trigonal Zn2SeTe (P3m1), under an applied pressure of 2 GPa | MACE-MPA-0 (machine-learned potential) (remark: without LO-TO splitting) | highest phonon wavenumber at q = 0 (without LO–TO splitting): 206 cm^-1
rhombohedral GeSi9 (R3m) | SevenNet-0 (machine-learned potential) (remark: without LO-TO splitting) | highest phonon wavenumber at q = 0 (without LO–TO splitting): 411 cm^-1